DFT results

With r2SCAN, we obtain for an extra Ge atom in hydrogenated amorphous carbon (a-C:H) with 36% H (charge +1, Fermi level at mid-gap, mean over cells' lowest sites) (remark: not checked against measurements; the glass is a bond-switching model; charge or spin leaves the guest in some cells; the glass settled further in some cells) a solution energy relative to bulk Ge of 3.50 eV and an incorporation energy relative to an isolated Ge atom of -0.38 eV.